First-principles data

r2SCAN+rVV10//rev-vdW-DF2 predicts that the surface reaction SiH$_4$(a) → SiH$_3$(a) + H(a) on the Si termination of TaSi$_2$(10-12) in the presence of 11.8 preadsorbed Si atoms per nm² (in-plane cell area 1.53 nm²) (remark: the same calculation in rev-vdW-DF2 missed its lab check on clean surfaces' barriers; it binds differently on the clean surface) has a transition-state destabilisation relative to the clean surface, both energies referenced to the gas (positive = less stable) of 1.03 eV. RPBE//rev-vdW-DF2 gives SiH$_3$N(CH$_3$)$_2$* → N(CH$_3$)$_2$* + SiH$_3$* over CoSi(100) terminated by Co and Si, CO precoverage 3.4 nm⁻² (in-plane cell area 1.17 nm²) (remark: only an estimate, as no saddle converged; the clean surface's value is doubtful) a transition-state destabilisation relative to the clean surface, both energies referenced to the gas (positive = less stable) of 0.05 eV. rev-vdW-DF2 gives the dissociation of adsorbed N$_2$H$_4$ into 2 adsorbed NH$_2$ on Rh(111) at a Cp precoverage of 1.3 nm⁻² (in-plane cell area 1.57 nm²) (remark: this method missed its lab check on clean surfaces' barriers; the clean surface's cell may differ in width) a transition-state destabilisation relative to the clean surface, both energies referenced to the gas (positive = less stable) of 0.21 eV. rev-vdW-DF2 gives the reaction SiH3Cl* → SiH3* + Cl* on Si-terminated CoSi2(111) precovered with 9.9 Cl per nm² (1.12 nm² cell) (remark: this method missed its lab check on clean surfaces' barriers; the layer has a lower arrangement that the search missed; the saddle has no imaginary mode on a rigid slab; the layer rearranges into a higher form than its reference, and a lower one may exist; may include a further rebuilding of the surface; DFT didn't follow the whole path; it binds differently on the clean surface) a transition-state destabilisation relative to the clean surface, both energies referenced to the gas (positive = less stable) of 2.85 eV. optB88-vdW//rev-vdW-DF2 predicts that the reaction Ir(MeCp)(chd)* → Ir(cyclo[CH2CHCHCHCHCH])(MeCp)* + H* on Ir(211) precovered with 7.7 CO per nm² (1.82 nm² cell, chd: 1,3-cyclohexadiene) (remark: the same calculation in rev-vdW-DF2 missed its lab check on clean surfaces' barriers; the clean surface's value is doubtful; it binds differently on the clean surface) has a transition-state destabilisation relative to the clean surface, both energies referenced to the gas (positive = less stable) of 2.23 eV. rev-vdW-DF2 gives AlI$_3$* → AlI$_2$* + I* on Al/Sc-terminated Al$_3$Sc(111) with 4.3 preadsorbed N(CH$_3$)$_2$ per nm² (in-plane cell area 1.16 nm²) (remark: this method missed its lab check on clean surfaces' barriers; the layer rearranges into a higher form than its reference, and a lower one may exist; it binds differently on the clean surface) a transition-state destabilisation relative to the clean surface, both energies referenced to the gas (positive = less stable) of 2.27 eV. rev-vdW-DF2 predicts that NiCl$_2$* + H* → NiCl* + HCl* on Ni/Si-terminated NiSi(111) with 2.6 H·nm⁻² preadsorbed (in-plane cell area 1.16 nm²) (remark: this method missed its lab check on clean surfaces' barriers; the layer rearranges into a higher form than its reference, and a lower one may exist; the clean surface's value is doubtful; the barrier may be too low, as DFT didn't follow the whole path) has a transition-state destabilisation relative to the clean surface, both energies referenced to the gas (positive = less stable) of 0.53 eV. optB88-vdW//rev-vdW-DF2 gives (CH3)2NNH2* → N(CH3)2* + NH2* on the Ru(0001) surface with 1.9 (Cp) nm⁻² preadsorbed (1.59 nm² cell) (remark: the same calculation in rev-vdW-DF2 missed its lab check on clean surfaces' barriers; the clean surface's cell may differ in width) a transition-state destabilisation relative to the clean surface, both energies referenced to the gas (positive = less stable) of 0.52 eV. optB88-vdW//rev-vdW-DF2 gives the reaction MoO2F2* → MoOF2* + O* on Mo(110) precovered with 10.7 Si per nm² (1.12 nm² cell) (remark: the same calculation in rev-vdW-DF2 missed its lab check on clean surfaces' barriers; the barrier may be too high, as the path starts above the reactants' lowest state; the clean surface was searched harder than the layer) a transition-state destabilisation relative to the clean surface, both energies referenced to the gas (positive = less stable) of 2.76 eV. r2SCAN+rVV10//rev-vdW-DF2 gives Si$_2$Cl$_6$* dissociation to 2 SiCl$_3$* on the Si termination of NbSi$_2$(10-12), precovered with 5.2 I per nm² (in-plane cell area 1.53 nm²) (remark: the same calculation in rev-vdW-DF2 missed its lab check on clean surfaces' barriers; the clean surface's value is doubtful; only an estimate, as no saddle converged; it binds differently on the clean surface) a transition-state destabilisation relative to the clean surface, both energies referenced to the gas (positive = less stable) of 1.36 eV. r2SCAN+rVV10//rev-vdW-DF2 predicts that Ti(CH$_3$)Cl$_3$* splitting into TiCl$_3$* and CH$_3$* on the (111) facet of C54-TiSi$_2$, Si-terminated, with 17.6 Ti per nm² preadsorbed (in-plane cell area 1.36 nm²) (remark: the same calculation in rev-vdW-DF2 missed its lab check on clean surfaces' barriers; the clean surface's value is doubtful) has a transition-state destabilisation relative to the clean surface, both energies referenced to the gas (positive = less stable) of -3.99 eV. RPBE//rev-vdW-DF2 predicts that the dissociation of adsorbed SiH$_3$CH$_3$ into adsorbed SiH$_2$CH$_3$ and H on the Cl-covered, Si-terminated NiSi$_2$(111) surface (9.5 Cl nm⁻²) (in-plane cell area 1.15 nm²) (remark: the surface itself rearranges; the layer rearranges into a higher form than its reference, and a lower one may exist; it binds differently on the clean surface) has a transition-state destabilisation relative to the clean surface, both energies referenced to the gas (positive = less stable) of 1.75 eV. optB88-vdW//rev-vdW-DF2 gives the reaction Ni(acac)2* → Ni(acac)* + acac* on Al/Ni-terminated NiAl(110) precovered with 21.9 Ni per nm² (1.64 nm² cell, acac: acetylacetonate) (remark: the same calculation in rev-vdW-DF2 missed its lab check on clean surfaces' barriers; only an estimate, as no saddle converged; it binds differently on the clean surface; the clean surface's value is doubtful) a transition-state destabilisation relative to the clean surface, both energies referenced to the gas (positive = less stable) of -0.65 eV. optB88-vdW//rev-vdW-DF2 predicts that the reaction Al(CH3)2Cl* → Al(CH3)Cl* + CH3* on Al/Co-terminated CoAl(110) precovered with 6.6 CO per nm² (0.91 nm² cell) (remark: the same calculation in rev-vdW-DF2 missed its lab check on clean surfaces' barriers; the saddle has no imaginary mode on a rigid slab; the layer rearranges into a higher form than its reference, and a lower one may exist; it binds differently on the clean surface) has a transition-state destabilisation relative to the clean surface, both energies referenced to the gas (positive = less stable) of 0.52 eV. r2SCAN+rVV10//rev-vdW-DF2 gives the reaction SiH3CH3* → SiH2CH3* + H* on Si-terminated PtSi(011) (axes b < a < c) precovered with 3.8 CH3 per nm² (in-plane cell area 1.58 nm²) (remark: the same calculation in rev-vdW-DF2 missed its lab check on clean surfaces' barriers; it binds differently on the clean surface) a transition-state destabilisation relative to the clean surface, both energies referenced to the gas (positive = less stable) of 0.15 eV. optB88-vdW//rev-vdW-DF2 gives the reaction Si3H8* → SiH3SiH2* + SiH3* on Si-terminated tetragonal MoSi2(112) precovered with 3.6 (Cp) per nm² (1.65 nm² cell) (remark: the same calculation in rev-vdW-DF2 missed its lab check on clean surfaces' barriers; the barrier may be too high, as the path starts above the reactants' lowest state; the layer rearranges into a higher form than its reference, and a lower one may exist; the search may have missed a lower arrangement of the layer; the clean surface's cell may differ in width) a transition-state destabilisation relative to the clean surface, both energies referenced to the gas (positive = less stable) of 1.18 eV.